First-principles data

Compound  Space group  Method  Result
Fe3Al5O12  #12  r2SCAN+U  spacing between the uppermost valence band and the next one of like spin 0.00 eV
UPdSb  #194  DFT-r2SCAN  5s orbital population per Sb atom (occupied states) 1.4; E_F-referenced center of mass of the occupied Sb 5s partial DOS -10.09 eV; 5p orbital population per Sb atom (occupied states) 3.5; E_F-referenced center of mass of the occupied Sb 5p partial DOS -3.22 eV